DFT results

| compound | case | theory | result |
|---|---|---|---|
| second transition state in the aqueous cleavage of the Ge-O bond of Ge(OH)3-OSiH3 (a cluster model of SiGe's oxide) by H3PO4 | 3 further explicit waters, etchant at 1 mol/L, associative path; at this point: H transfer | ωB97M-V/SMD//B3LYP-D4 | WBI of the Ge–O bond to the leaving group 0.45; charge of the central Ge in Knizia's intrinsic atomic orbital scheme 1.73 e; IAO charge on the leaving O -0.89 e |
| second transition state in the aqueous cleavage of the Ge-O bond of Ge(GeH3)3-OH (a cluster model of germanium) by HF2⁻ | 3 further explicit waters, etchant at 1 mol/L, associative path; at this point: H transfer | ωB97M-V/SMD//B3LYP-D4 | WBI of the Ge–O bond to the leaving group 0.31; charge of the central Ge in Knizia's intrinsic atomic orbital scheme 0.46 e; IAO charge on the leaving O -0.76 e |
| transition state 2 of the aqueous-phase Ge(OH)2F-OGe(OH)3 + HCl reaction (Ge–O scission, cluster model of GeO2) | 3 further explicit waters, etchant at 1 mol/L, its parts already together, associative path; at this point: H transfer | ωB97M-V/SMD//B3LYP-D4 | WBI of the Ge–O bond to the leaving group 0.48; charge of the central Ge in Knizia's intrinsic atomic orbital scheme 1.62 e; IAO charge on the leaving O -0.86 e |
| first transition structure for scission of the Ge-O bond of Ge(OH)3-OGe(OH)3, a molecular model of GeO2, by the F⁻ ion in water | 3 further explicit waters, etchant at 1 mol/L, associative path; at this point: Ge-F forms | ωB97M-V/SMD//B3LYP-D4 | WBI of the Ge–O bond to the leaving group 0.72; charge of the central Ge in Knizia's intrinsic atomic orbital scheme 1.75 e; IAO charge on the leaving O -0.94 e; Wiberg bond order of the Ge–F bond being formed 0.15 |
| third transition state in the aqueous cleavage of the Ge-O bond of GeF3-OSiH3 (a cluster model of SiGe's oxide) by water | 3 further explicit waters, in pure water, associative path; at this point: 2 H transfers | ωB97M-V/SMD//B3LYP-D4 | WBI of the Ge–O bond to the leaving group 0.49; charge of the central Ge in Knizia's intrinsic atomic orbital scheme 1.81 e; IAO charge on the leaving O -0.91 e |
| the second intermediate in the aqueous cleavage of the Ge-O bond of Ge(OH)2F-OGe(OH)3 (a cluster model of GeO2) by HF with H3O⁺ | 3 further explicit waters, etchant at 1 mol/L, its parts already together, associative path; at this point: adduct | ωB97M-V/SMD//B3LYP-D4 | WBI of the Ge–O bond to the leaving group 0.43; charge of the central Ge in Knizia's intrinsic atomic orbital scheme 1.85 e; IAO charge on the leaving O -0.80 e |
| the second intermediate in the aqueous cleavage of the Ge-O bond of GeCl3-OGeH3 (a cluster model of GeO2) by HF | 3 further explicit waters, etchant at 1 mol/L, associative path; at this point: adduct | ωB97M-V/SMD//B3LYP-D4 | WBI of the Ge–O bond to the leaving group 0.45; charge of the central Ge in Knizia's intrinsic atomic orbital scheme 1.32 e; IAO charge on the leaving O -0.76 e; Wiberg bond index of the newly formed Ge–F bond 0.50 |
| the first transition state in the aqueous cleavage of the Ge-O bond of Ge(OH)2F-OGe(OH)3 (a cluster model of GeO2) by H2O2 (keeping its O-O bond) | 3 further explicit waters, etchant at 1 mol/L, associative path; at this point: Ge-O forms and H transfer | ωB97M-V/SMD//B3LYP-D4 | WBI of the Ge–O bond to the leaving group 0.77; charge of the central Ge in Knizia's intrinsic atomic orbital scheme 1.85 e; IAO charge on the leaving O -0.91 e; Wiberg bond order of the Ge–O bond being formed 0.06 |
| first-formed intermediate in the aqueous reaction of HF with the GeO2 model cluster Ge(OH)F2-OGe(OH)3 that cleaves the germanium–oxygen bond | 3 further explicit waters, etchant at 1 mol/L, associative path; at this point: adduct | ωB97M-V/SMD//B3LYP-D4 | WBI of the Ge–O bond to the leaving group 0.71; charge of the central Ge in Knizia's intrinsic atomic orbital scheme 1.86 e; IAO charge on the leaving O -0.93 e |
| intermediate IM2 in the attack of HF on Ge(OH)3-OGeH3 (a molecular model of GeO2) leading to Ge–O cleavage in water | 3 further explicit waters, etchant at 1 mol/L, associative path; at this point: adduct | ωB97M-V/SMD//B3LYP-D4 | WBI of the Ge–O bond to the leaving group 0.46; charge of the central Ge in Knizia's intrinsic atomic orbital scheme 1.78 e; IAO charge on the leaving O -0.79 e; Wiberg bond index of the newly formed Ge–F bond 0.50 |